At the PBEsol level, Ti₂VSi₂Ge (Cmmm) shows an average volume per atom of 14.0 Å³/atom.
At the mTASK level, aluminum-site molybdenum (Mo_Al) in YAP (YAlO₃) (1 of 8 replaced) (remark: doubtful: differences from other cells or methods may come from unequal k-meshes, smearings or other settings) shows a maximum atom-resolved spin moment of 2.523 Bohr magnetons.
At the HISS level, Y₂Ir₄NiGa₃ (C222) shows a DOS within ~0.4 eV of EF of 0.382 states/eV per atom.
According to HSE06, Ca₄Zn₂Cd₂As₃P (Pm) has a volumetric mass density of 4.410 g/cm3, an average distance from each atom to its closest neighbor of 2.729 Å, an a-axis lattice constant of 6.902 Å, a lattice parameter b of 4.233 Å, a length of lattice vector c of 10.13 Å and a lattice parameter β (conventional cell) of 101.0 °.
At the HSE06 level, the (100) surface of SrNiGe2 (Cmmm) (4.1 Å film) shows a DOS within ~0.2 eV of EF of 0.359 states/eV per atom.
At the r²SCAN level, the Sc₆SiS₅ (010) surface (C2/m) (5.5 Å thick) shows an average distance from each atom to its closest neighbor of 2.560 Å, a vertical distance between the film's topmost and bottommost nuclei of 3.801 Å and a closest atom–atom distance of 2.476 Å.
At the HSE06 level, K2AcBiSe4 (P2/m) shows a calculated maximum gap around the Fermi energy of 2.359 eV and a calculated energy of the lowest unoccupied state relative to the highest occupied state of 2.359 eV.
According to r²SCAN, Hf₂ZrS₄Se₂ (C2) (remark: doubtful) has a conduction-band effective mass of 0.59 m0.